First-principles data

compound, space group, theory, lattice parameter a [Å], b [Å], lattice parameter c [Å]
orthorhombic Ag₃SeF₂, "Immm, No. 71", PBEsol, 3.368, 5.154, 11.29